RPBE ΔSCF on r2SCAN+rVV10 geometries gives a Cl atom (in AlCl2; bonded to Al, and to Ru of the surface) of reacted AlCl3 (split into AlCl2 (on Ru) and Cl (on Al and Ru)) on RuAl(110) (clean surface) (1.00 nm⁻² coverage) (remark: not checked against measurements; other products may be lower) a ΔBE(Cl 2p3/2) vs. Cl bonded to Al in AlCl3(g) (adsorbate-free surface work function Φ added) of -3.04 eV.
transition-state theory on ωB97M-V//r2SCAN+rVV10 predicts that the reaction [CHO2]* + Hf(NMe2)4 → NMe2* + [CHO2]Hf(NMe2)3 (Hf(NMe2)4 = tetrakis(dimethylamido)hafnium) at a full inhibitor layer of HCOOH (bound by HCOOH + NH2* → CHO2* + NH3; 4.3 per nm²), less one molecule per cell, on amorphous Si3N4 with 4.3 NH2 and 4.3 NH per nm² (1.16 nm² cell, gas at 10 Pa) (remark: not checked against measurements; an unconfirmed saddle; its edge-sharing tetrahedra may be unusually reactive; one patch of a glass that a learned potential made; the slab has a lower form; with estimated vibrations) has a log10 of the net rate per site in s⁻¹ at 150 °C, ignoring competing reactions of -2.5, a log10 of the net rate per site in s⁻¹ at 250 °C, ignoring competing reactions of -3.2 and a log10 of the net rate per site in s⁻¹ at 350 °C, ignoring competing reactions of -3.6.
HSE06 (partly with r2SCAN force constants) + T-matrix and Boltzmann transport predicts that the point defect Ca_Zn in ZnO (neutral point defects, number density 1·10²⁰ cm⁻³) (remark: the same calculation in r2SCAN missed its lab check; the longest shear waves are probably too slow) has an average phonon-defect scattering rate at 0.5 THz of 0.052 ns⁻¹ and an average phonon-defect scattering rate at 1 THz of 0.61 ns⁻¹.
ωB97M-V//r2SCAN+rVV10 with a CCSD(T) cluster correction gives the reaction O-H* + SiMe2(nBu)(NMe2) → O-SiMe2(nBu)* + HNMe2 (SiMe2(nBu)(NMe2) = butyl(dimethylamino)dimethylsilane) on methylated amorphous SiO2 (a model of SiOCH), with 2.8 Si-CH3 and 1.4 OH per nm² (1.45 nm² cell) (remark: r2SCAN+rVV10 missed its lab check on barriers; one patch of a glass that a learned potential made; the slab may have a lower form) a ΔE‡ relative to the separated reactants of -0.53 eV.